First-principles data

1. a-In-Ga-O (cation ratio In:Ga = 1:2), O atom (bonded to 1 In and 2 Ga; 3.19 Å from the defect) at an O vacancy (charge +2; the missing O was bonded to 1 In and 2 Ga; nearest metals Ga at 2.0 Å, Ga at 2.3 Å, In at 2.5 Å, Ga at 2.9 Å and Ga at 3.1 Å): r2SCAN (remark: not checked against measurements; a learned potential made the glass; without the cell's charged background, about 0.2 eV higher per unit of positive charge; with the core hole its sign may differ) initial-state contribution to the O 1s binding energy shift from the average over O atoms in the defect-free film 0.69 eV, change in the atom's initial-state O 1s binding energy on introducing the defect 0.60 eV
2. a-Ga-Zn-O (cation ratio Ga:Zn = 5:1), O atom (bonded to 3 Ga; 3.01 Å from the defect) at an O vacancy holding one H (charge +1; as H on metal; the missing O was bonded to 3 Ga; nearest metals Ga at 1.8 Å, Ga at 2.3 Å, Ga at 3.1 Å, Zn at 3.1 Å and Ga at 3.5 Å): r2SCAN (remark: not checked against measurements; a learned potential made the glass; without the cell's charged background, about 0.2 eV higher per unit of positive charge; with the core hole its sign may differ) initial-state contribution to the O 1s binding energy shift from the average over O atoms in the defect-free film 0.60 eV, change in the atom's initial-state O 1s binding energy on introducing the defect 0.20 eV
3. amorphous multicomponent oxide with In, Ga and Zn cations in a mole ratio of 5:1:6, O atom (bonded to 2 In and 1 Ga; 2.94 Å from the defect) at an O vacancy (charge +2; the missing O was bonded to 3 In; nearest metals In at 2.1 Å, In at 2.3 Å, In at 2.4 Å, In at 3.0 Å and In at 3.2 Å): r2SCAN (remark: not checked against measurements; a learned potential made the glass; without the cell's charged background, about 0.2 eV higher per unit of positive charge; with the core hole its sign may differ) initial-state contribution to the O 1s binding energy shift from the average over O atoms in the defect-free film 0.36 eV, change in the atom's initial-state O 1s binding energy on introducing the defect 0.27 eV
4. amorphous In-Ga-Zn oxide (In:Ga:Zn = 3:1:1), O atom (bonded to 3 In and 1 Ga; 3.10 Å from the defect) at an O vacancy (charge +2; the missing O was bonded to 2 In and 2 Zn; nearest metals Zn at 2.2 Å, In at 2.5 Å, Zn at 2.6 Å, In at 2.7 Å and Zn at 3.6 Å): r2SCAN (remark: not checked against measurements; a learned potential made the glass; without the cell's charged background, about 0.2 eV higher per unit of positive charge; with the core hole its sign may differ) initial-state contribution to the O 1s binding energy shift from the average over O atoms in the defect-free film 0.02 eV, change in the atom's initial-state O 1s binding energy on introducing the defect 0.29 eV
5. amorphous In-Ga oxide (In:Ga = 2:1), O atom (bonded to 1 In and 2 Ga; to 1 In and 3 Ga without the defect; 3.92 Å from the defect) at an O vacancy with one H 2.6 Å away (charge -1; as H on metal; the missing O was bonded to 2 In and 1 Ga; the metals nearest to the vacant site are In at 1.4 Å, In at 1.9 Å, Ga at 2.2 Å, In at 3.4 Å and In at 3.4 Å): r2SCAN (remark: not checked against measurements; a learned potential made the glass; metals trap two of the electrons, and in HSE06 such forms are almost never as stable as charge +1; without the cell's charged background, about 0.2 eV higher per unit of positive charge; with the core hole its sign may differ) initial-state contribution to the O 1s binding energy shift from the average over O atoms in the defect-free film 0.09 eV, change in the atom's initial-state O 1s binding energy on introducing the defect 0.22 eV
6. a-In-Zn-O (cation ratio In:Zn = 1:1), O atom (neighbours Zn at 1.90 Å (which has 4 O), Zn at 1.91 Å (4 O), Zn at 1.94 Å (4 O), Zn at 2.36 Å (5 O)), melt-quench model no. 5, without defects: r2SCAN (remark: not checked against measurements; a learned potential made the glass) initial-state contribution to the O 1s binding energy shift from the average over O atoms in the defect-free film -0.57 eV
7. amorphous In-Zn oxide (In:Zn = 1:3), O atom (neighbours Zn at 1.88 Å (which has 4 O), Zn at 1.94 Å (4 O), Zn at 1.97 Å (4 O), Zn at 1.99 Å (4 O)), defect-free, quenched sample 6: r2SCAN (remark: not checked against measurements; a learned potential made the glass) initial-state contribution to the O 1s binding energy shift from the average over O atoms in the defect-free film 0.20 eV
8. amorphous In-Ga-Zn oxide (In:Ga:Zn = 2:1:3), O atom (bonded to 1 In, 2 Ga and 1 Zn; 3.03 Å from the defect) at an O vacancy holding one H (charge +1; as H on metal; the missing O was bonded to 3 In; nearest metals In at 2.1 Å, In at 2.2 Å, In at 2.6 Å, Ga at 2.7 Å and Ga at 3.2 Å): r2SCAN (remark: not checked against measurements; a learned potential made the glass; without the cell's charged background, about 0.2 eV higher per unit of positive charge; with the core hole its sign may differ) initial-state contribution to the O 1s binding energy shift from the average over O atoms in the defect-free film 0.43 eV, change in the atom's initial-state O 1s binding energy on introducing the defect 0.13 eV
9. amorphous multicomponent oxide with In, Ga and Zn cations in a mole ratio of 2:1:1, O atom (bonded to 3 In and 1 Zn; 2.61 Å from the defect) at interstitial H (charge -1; as H on metal; nearest metals In at 1.8 Å, Ga at 1.9 Å, Ga at 2.7 Å, Ga at 3.2 Å and In at 3.2 Å): r2SCAN (remark: not checked against measurements; a learned potential made the glass; the structure isn't a minimum in HSE06; usually not the lowest form at this charge; includes a lasting rearrangement of the glass; without the cell's charged background, about 0.2 eV higher per unit of positive charge; with the core hole its sign may differ) initial-state contribution to the O 1s binding energy shift from the average over O atoms in the defect-free film -0.09 eV, change in the atom's initial-state O 1s binding energy on introducing the defect -0.24 eV
10. amorphous multicomponent oxide with In, Ga and Zn cations in a mole ratio of 3:2:1, O atom (bonded to 2 In and 1 Zn; to 3 In and 1 Zn without the defect; 2.21 Å from the defect) at interstitial H (charge -1; as H on metal; nearest metals In at 1.8 Å, In at 2.2 Å, Zn at 2.8 Å, In at 3.2 Å and Ga at 3.4 Å): r2SCAN (remark: not checked against measurements; a learned potential made the glass; usually not the lowest form at this charge; without the cell's charged background, about 0.2 eV higher per unit of positive charge; with the core hole its sign may differ) initial-state contribution to the O 1s binding energy shift from the average over O atoms in the defect-free film -0.55 eV, change in the atom's initial-state O 1s binding energy on introducing the defect -0.38 eV
11. amorphous multicomponent oxide with In, Ga and Zn cations in a mole ratio of 4:1:1, O atom (bonded to 3 In and 1 Zn; 3.38 Å from the defect) at interstitial H (charge -1; as H on metal; nearest metals Ga at 1.6 Å, In at 2.0 Å, In at 3.1 Å, In at 3.3 Å and In at 3.4 Å): r2SCAN (remark: not checked against measurements; a learned potential made the glass; usually not the lowest form at this charge; includes a lasting rearrangement of the glass; without the cell's charged background, about 0.2 eV higher per unit of positive charge; with the core hole its sign may differ) initial-state contribution to the O 1s binding energy shift from the average over O atoms in the defect-free film 0.42 eV, change in the atom's initial-state O 1s binding energy on introducing the defect 0.04 eV
12. a-In-Zn-O (cation ratio In:Zn = 2:1), O atom (bonded to 3 In and 1 Zn; 3.72 Å from the defect) at an O vacancy with one H 2.8 Å away (charge -1; as H on metal; the missing O was bonded to 3 In; the metals nearest to the vacant site are In at 1.4 Å, Zn at 2.0 Å, Zn at 2.4 Å, In at 2.5 Å and Zn at 3.2 Å): r2SCAN (remark: not checked against measurements; a learned potential made the glass; the structure isn't a minimum in HSE06; it may ionize in a larger cell; metals trap two of the electrons, and in HSE06 such forms are almost never as stable as charge +1; without the cell's charged background, about 0.2 eV higher per unit of positive charge; with the core hole its sign may differ) initial-state contribution to the O 1s binding energy shift from the average over O atoms in the defect-free film -0.27 eV, change in the atom's initial-state O 1s binding energy on introducing the defect 0.11 eV
13. amorphous multicomponent oxide with In, Ga and Zn cations in a mole ratio of 1:4:1, O atom (bonded to 2 Ga and 1 Zn; 3.02 Å from the defect) at an O vacancy holding one H (charge -1; as H on metal; the missing O was bonded to 3 Ga and 1 Zn; nearest metals Ga at 1.5 Å, Ga at 1.8 Å, Zn at 2.2 Å, Ga at 2.4 Å and Zn at 3.4 Å): r2SCAN (remark: not checked against measurements; a learned potential made the glass; it may ionize in a larger cell; metals trap two of the electrons, and in HSE06 such forms are almost never as stable as charge +1; without the cell's charged background, about 0.2 eV higher per unit of positive charge; with the core hole its sign may differ) initial-state contribution to the O 1s binding energy shift from the average over O atoms in the defect-free film -0.23 eV, change in the atom's initial-state O 1s binding energy on introducing the defect -0.18 eV
14. a-In-Zn-O (cation ratio In:Zn = 5:1), O atom (bonded to 3 In and 1 Zn; 3.27 Å from the defect) at an O vacancy with one H 2.1 Å away (charge -1; as H on metal; the missing O was bonded to 3 In; the metals nearest to the vacant site are In at 1.7 Å, In at 1.8 Å, In at 2.2 Å, In at 3.6 Å and In at 3.9 Å): r2SCAN (remark: not checked against measurements; a learned potential made the glass; the structure isn't a minimum in HSE06; metals trap two of the electrons, and in HSE06 such forms are almost never as stable as charge +1; without the cell's charged background, about 0.2 eV higher per unit of positive charge; with the core hole its sign may differ) initial-state contribution to the O 1s binding energy shift from the average over O atoms in the defect-free film 0.70 eV, change in the atom's initial-state O 1s binding energy on introducing the defect -0.06 eV
15. amorphous Ga-Zn oxide (Ga:Zn = 1:5), O atom (bonded to 1 Ga and 2 Zn; 2.43 Å from the defect) at an O vacancy (charge +2; the missing O was bonded to 4 Zn; nearest metals Zn at 2.0 Å, Zn at 2.2 Å, Zn at 2.6 Å, Zn at 2.9 Å and Zn at 3.3 Å): r2SCAN (remark: not checked against measurements; a learned potential made the glass; without the cell's charged background, about 0.2 eV higher per unit of positive charge; with the core hole its sign may differ) initial-state contribution to the O 1s binding energy shift from the average over O atoms in the defect-free film -0.03 eV, change in the atom's initial-state O 1s binding energy on introducing the defect 0.60 eV
16. amorphous multicomponent oxide with In, Ga and Zn cations in a mole ratio of 2:3:1, O atom (bonded to 2 In and 1 Ga; 2.90 Å from the defect) at interstitial H (charge +1; as a hydroxyl; nearest metals Ga at 2.3 Å, In at 2.6 Å, In at 2.7 Å, In at 2.9 Å and In at 2.9 Å): r2SCAN (remark: not checked against measurements; a learned potential made the glass; without the cell's charged background, about 0.2 eV higher per unit of positive charge; with the core hole its sign may differ) initial-state contribution to the O 1s binding energy shift from the average over O atoms in the defect-free film -0.64 eV, change in the atom's initial-state O 1s binding energy on introducing the defect 0.05 eV
17. am-Ga2O3, O atom (bonded to 4 Ga; 3.99 Å from the defect) at interstitial H (charge +1; as a hydroxyl; nearest metals Ga at 2.3 Å, Ga at 2.4 Å, Ga at 2.7 Å, Ga at 2.7 Å and Ga at 3.0 Å): r2SCAN (remark: not checked against measurements; a learned potential made the glass; without the cell's charged background, about 0.2 eV higher per unit of positive charge; with the core hole its sign may differ) initial-state contribution to the O 1s binding energy shift from the average over O atoms in the defect-free film 0.89 eV, change in the atom's initial-state O 1s binding energy on introducing the defect 0.17 eV
18. amorphous InGaZnO4 quenched at 270 K/ps, O atom (bonded to 1 Ga and 3 Zn; 3.22 Å from the defect) at an O vacancy with one H 3.6 Å away (charge -1; as H on metal; the missing O was bonded to 2 In and 1 Ga; the metals nearest to the vacant site are Zn at 1.5 Å, In at 1.9 Å, Zn at 2.1 Å, Zn at 2.6 Å and Ga at 3.0 Å): r2SCAN (remark: not checked against measurements; a learned potential made the glass; metals trap two of the electrons, and in HSE06 such forms are almost never as stable as charge +1; includes a lasting rearrangement of the glass; without the cell's charged background, about 0.2 eV higher per unit of positive charge; with the core hole its sign may differ) initial-state contribution to the O 1s binding energy shift from the average over O atoms in the defect-free film 0.13 eV, change in the atom's initial-state O 1s binding energy on introducing the defect -0.03 eV
19. a-Ga-Zn-O (cation ratio Ga:Zn = 2:1), O atom (bonded to 2 Ga and 1 Zn; 2.77 Å from the defect) at an O vacancy (charge 0; the missing O was bonded to 2 Ga and 2 Zn; nearest metals Ga at 1.6 Å, Ga at 1.8 Å, Zn at 2.5 Å, Zn at 2.6 Å and Zn at 2.8 Å): r2SCAN (remark: not checked against measurements; a learned potential made the glass; with the core hole its sign may differ) initial-state contribution to the O 1s binding energy shift from the average over O atoms in the defect-free film -0.72 eV, change in the atom's initial-state O 1s binding energy on introducing the defect -0.06 eV
20. amorphous In-Ga-Zn oxide (In:Ga:Zn = 1:1:4), O atom (bonded to 1 In, 1 Ga and 2 Zn; 3.49 Å from the defect) at interstitial H (charge +1; as a hydroxyl; nearest metals Zn at 2.4 Å, Zn at 2.4 Å, Zn at 2.4 Å, Zn at 2.6 Å and In at 2.7 Å): r2SCAN (remark: not checked against measurements; a learned potential made the glass; includes a lasting rearrangement of the glass; without the cell's charged background, about 0.2 eV higher per unit of positive charge; with the core hole its sign may differ) initial-state contribution to the O 1s binding energy shift from the average over O atoms in the defect-free film 0.34 eV, change in the atom's initial-state O 1s binding energy on introducing the defect 0.06 eV
21. a-Ga-Zn-O (cation ratio Ga:Zn = 1:1), O atom (bonded to 1 Ga and 2 Zn; 3.90 Å from the defect) at interstitial H (charge +1; as a hydroxyl; nearest metals Zn at 2.3 Å, Zn at 2.4 Å, Zn at 2.4 Å, Zn at 2.6 Å and Ga at 3.6 Å): r2SCAN (remark: not checked against measurements; a learned potential made the glass; without the cell's charged background, about 0.2 eV higher per unit of positive charge; with the core hole its sign may differ) initial-state contribution to the O 1s binding energy shift from the average over O atoms in the defect-free film -0.04 eV, change in the atom's initial-state O 1s binding energy on introducing the defect -0.03 eV
22. a-In-Ga-O (cation ratio In:Ga = 1:1), O atom (bonded to 2 In and 1 Ga; 2.60 Å from the defect) at interstitial H (charge -1; as a hydroxyl; nearest metals Ga at 2.3 Å, Ga at 2.6 Å, In at 2.6 Å, Ga at 2.7 Å and In at 2.7 Å): r2SCAN (remark: not checked against measurements; a learned potential made the glass; metals trap two of the electrons, and in HSE06 such forms are almost never as stable as charge +1; includes a lasting rearrangement of the glass; without the cell's charged background, about 0.2 eV higher per unit of positive charge; with the core hole its sign may differ) initial-state contribution to the O 1s binding energy shift from the average over O atoms in the defect-free film -0.44 eV, change in the atom's initial-state O 1s binding energy on introducing the defect -0.08 eV
23. amorphous In-Ga oxide (In:Ga = 1:5), O atom (bonded to 3 Ga; 2.54 Å from the defect) at interstitial H (charge -1; as H on metal; nearest metals Ga at 1.6 Å, In at 2.1 Å, Ga at 3.0 Å, Ga at 3.0 Å and Ga at 3.3 Å): r2SCAN (remark: not checked against measurements; a learned potential made the glass; usually not the lowest form at this charge; without the cell's charged background, about 0.2 eV higher per unit of positive charge; with the core hole its sign may differ) initial-state contribution to the O 1s binding energy shift from the average over O atoms in the defect-free film 0.13 eV, change in the atom's initial-state O 1s binding energy on introducing the defect -0.09 eV
24. am-In2O3, O atom (bonded to 4 In; 2.87 Å from the defect) at an O vacancy holding one H (charge +1; as H on metal; the missing O was bonded to 4 In; nearest metals In at 1.9 Å, In at 2.2 Å, In at 2.2 Å, In at 2.7 Å and In at 3.4 Å): r2SCAN (remark: not checked against measurements; a learned potential made the glass; without the cell's charged background, about 0.2 eV higher per unit of positive charge; with the core hole its sign may differ) initial-state contribution to the O 1s binding energy shift from the average over O atoms in the defect-free film 0.22 eV, change in the atom's initial-state O 1s binding energy on introducing the defect 0.00 eV